Simulation summary

Within PET-OMAD-S+D3(BJ) (machine-learned potential), C6H4BCl3N2Se [C2/m] (at 1.5 GPa) is found to have a min. optical phonon freq. at Γ (imag. as negative) of 72.98 cm⁻¹.

Au2Sn3Pb [Pn-3m] was studied in LDA, where its min. optical phonon freq. at Γ (imag. as negative) equals 36.73 cm⁻¹.

Within PET-OMat-S (machine-learned potential), Zr2Co2Au [Immm] is found to have a min. optical phonon freq. at Γ (imag. as negative) of 100.2 cm⁻¹.

CaCu6Ge2 [P4/mmm] was studied in GGA-PBEsol, where its min. optical phonon freq. at Γ (imag. as negative) equals 33.01 cm⁻¹.

intermetallic MnPd$_{2}$Co [I4/mmm, #139] was studied in GGA-PBEsol, where its min. optical phonon freq. at Γ (imag. as negative) equals 133.1 cm⁻¹.

MnZn2Al6 [P-62c] was studied in SevenNet-l3i5 (machine-learned potential), where its min. optical phonon freq. at Γ (imag. as negative) equals 48.25 cm⁻¹.

Within HSE, intermetallic NbAg$_{2}$ [Immm, #71] is found to have a min. optical phonon freq. at Γ (imag. as negative) of 84.19 cm⁻¹.

manganese aluminum germanide (Mn$_{6}$Al$_{5}$Ge) [Cmmm, #65] was studied in PET-OMat-S (machine-learned potential), where its min. optical phonon freq. at Γ (imag. as negative) equals -38.59 cm⁻¹.

intermetallic Zr$_{5}$Mo$_{2}$ [I4/mmm, #139] was studied in PET-OMat-S (machine-learned potential), where its min. optical phonon freq. at Γ (imag. as negative) equals 57.58 cm⁻¹.

titanium iridium sulfide (Ti$_{6}$IrS$_{2}$) [P$\bar{6}$2m, #189] was studied in PET-OMat-S (machine-learned potential), where its min. optical phonon freq. at Γ (imag. as negative) equals 69.17 cm⁻¹.

Within MACE-MPA-0 (machine-learned potential), intermetallic IrPtCuAl$_{6}$ [P4mm, #99] is found to have a min. optical phonon freq. at Γ (imag. as negative) of 65.77 cm⁻¹.

Within SevenNet-l3i5 (machine-learned potential), intermetallic VFe$_{5}$Al$_{4}$ [P4/mmm, #123] is found to have a min. optical phonon freq. at Γ (imag. as negative) of 98.38 cm⁻¹.

potassium silver cadmium sulfide (KAgCdS$_{2}$) [P2/c, #13] was studied in PET-OMAD-S (machine-learned potential), where its min. optical phonon freq. at Γ (imag. as negative) equals 23.90 cm⁻¹.

intermetallic Ni$_{2}$Cu$_{4}$Al$_{7}$Sn [Pm, #6] was studied in MACE-MPA-0 (machine-learned potential), where its min. optical phonon freq. at Γ (imag. as negative) equals 53.51 cm⁻¹.

calcium copper zinc oxide (CaCu$_{2}$Zn$_{3}$O$_{6}$) [P31m, #157] was studied in MACE-MPA-0 (machine-learned potential), where its min. optical phonon freq. at Γ (imag. as negative) equals 74.40 cm⁻¹.

silver thallium oxide (Ag$_{2}$TlO$_{4}$) [I4$_{1}$/a, #88] was studied in MACE-MPA-0 (machine-learned potential), where its min. optical phonon freq. at Γ (imag. as negative) equals 49.46 cm⁻¹.

Within rVV10, C10H24N2NiO6 [C2] (at 1 GPa) is found to have a min. optical phonon freq. at Γ (imag. as negative) of -27.68 cm⁻¹.

Within SevenNet-0 (machine-learned potential), intermetallic Fe$_{2}$Co$_{7}$Pd$_{3}$ [Cm, #8] (remark: doubtful: it relaxed to a cell whose proportions differ from the given one's by over 8%) is found to have a min. optical phonon freq. at Γ (imag. as negative) of 53.55 cm⁻¹.

Within GGA-PBEsol, Li$_{3}$AsSe$_{4}$ [P$\bar{4}$3m, #215] is found to have a min. optical phonon freq. at Γ (imag. as negative) of 57.68 cm⁻¹.

Within PET-OMat-S (machine-learned potential), CaZr2Pt3 [P4/mmm] is found to have a min. optical phonon freq. at Γ (imag. as negative) of 39.28 cm⁻¹.

potassium indium bismuth hydride (KInBiH) [P3m1, #156] was studied in LDA, where its min. optical phonon freq. at Γ (imag. as negative) equals 94.66 cm⁻¹.

Within SevenNet-0 (machine-learned potential), intermetallic Ta$_{4}$Al$_{23}$ [P6$_{3}$/mmc, #194] (fixed V$_{4}$Al$_{23}$ cell) is found to have a min. optical phonon freq. at Γ (imag. as negative) of 42.17 cm⁻¹.

Within LDA, TiPdPb [F-43m] is found to have a min. optical phonon freq. at Γ (imag. as negative) of 171.0 cm⁻¹.

intermetallic BaPdPb$_{3}$ [I4mm, #107] was studied in GGA-PBEsol, where its min. optical phonon freq. at Γ (imag. as negative) equals 44.53 cm⁻¹.

intermetallic Li$_{3}$Au$_{8}$ [C2/m, #12] was studied in SevenNet-0 (machine-learned potential), where its min. optical phonon freq. at Γ (imag. as negative) equals 31.21 cm⁻¹.

Mn2CuCd [F-43m] was studied in PET-OMat-S (machine-learned potential), where its min. optical phonon freq. at Γ (imag. as negative) equals 138.0 cm⁻¹.

PbAs$_{2}$O$_{6}$ [P$\bar{3}$1m, #162] (at p = 7.5 GPa) was studied in GGA-PBEsol, where its min. optical phonon freq. at Γ (imag. as negative) equals 103.0 cm⁻¹, its mean electronic dielectric constant ε$_{∞}$ equals 4.577, its orientationally averaged refractive index in the long-wavelength limit equals 2.139 and its double refraction (n$_{e}$ − n$_{o}$) equals -0.005. Experiment gives PbAs2O6 (P-31m) at ambient pressure a refractive index of 2.2 (mean index, visible light).

Within MACE-MPA-0 (machine-learned potential), intermetallic VMoPtNi [Pmmm, #47] is found to have a min. optical phonon freq. at Γ (imag. as negative) of 111.0 cm⁻¹.

Within GGA-PBEsol, Ca₂NbIrO₆ [No. 225] is found to have a min. optical phonon freq. at Γ (imag. as negative) of -218.1 cm⁻¹, a mean electronic dielectric constant ε$_{∞}$ of 7.841, an orientationally averaged refractive index in the long-wavelength limit of 2.800 and a double refraction (n$_{e}$ − n$_{o}$) of 0.000.

rubidium magnesium cadmium phosphide (RbMg$_{3}$CdP$_{3}$) [Pmm2, #25] was studied in r²SCAN, where its min. optical phonon freq. at Γ (imag. as negative) equals 39.22 cm⁻¹.

potassium barium phosphide (KBaP) [F$\bar{4}$3m, #216] was studied in LDA, where its min. optical phonon freq. at Γ (imag. as negative) equals 122.1 cm⁻¹.

Within r²SCAN, SbGaN2 [R-3m] is found to have a min. optical phonon freq. at Γ (imag. as negative) of -245.6 cm⁻¹.